[r²SCAN] Bi2Se in P-3m1, +1% biaxial strain in the (10-10) plane: calculated band gap E_g = 0.00 eV
[LDA] Au3Cu3InSn5 in P3m1: density of states N(E) averaged over approximately E_F ± 0.4 eV = 0.345 states/eV per atom
[GFN1-xTB (tight binding)] As2In6P3Sb in P31m, -1% biaxial strain in the (0001) plane (remark: without LO-TO splitting): maximum zone-center phonon frequency (no LO-TO splitting) = 335 1/cm
[rev-vdW-DF2] GeGa2Te4 in R3m: heat of formation = -0.17 eV/atom